{"compound": "elementary step HCO* + * → CO* + H* on Mo5Si3(110) with Si termination", "method": "r2SCAN+rVV10//rev-vdW-DF2", "remark": "not checked against measurements", "reaction energy relative to isolated adsorbed species, without coadsorbate interactions [eV]": -0.65}
{"compound": "dissociation of adsorbed CH3CH2I into adsorbed C2H5 and I on Ru(0001) with 1.9 preadsorbed Cp ligands per nm²", "system": "surface cell area 1.59 nm²", "method": "r2SCAN+rVV10//rev-vdW-DF2", "remark": "not checked against measurements", "reaction energy relative to isolated adsorbed species, without coadsorbate interactions [eV]": -1.62}
{"compound": "H-terminated Ge(110) (one H per surface Ge atom)", "system": "etch step (*Ge)(*GeH)2GeCl + Cl2(g) → (*Ge)(*GeH)GeCl2 + *GeHCl (Cl2 breaking the Ge-Ge chain bond), 1.36 nm² surface cell", "method": "rev-vdW-DF2//r2SCAN+rVV10", "remark": "not checked against measurements; a ligand bridges two atoms, which the equation doesn't show; other bonds change too", "relative energy of the product (separated reactants = 0) [eV]": -1.07}
{"compound": "elementary step CH3CH2I(ads) → C2H5(ads) + I(ads) on Mo(110) at a toluene precoverage of 1.1 nm⁻²", "system": "surface cell area 1.75 nm²", "method": "rev-vdW-DF2", "remark": "not checked against measurements", "reaction energy relative to isolated adsorbed species, without coadsorbate interactions [eV]": -2.11}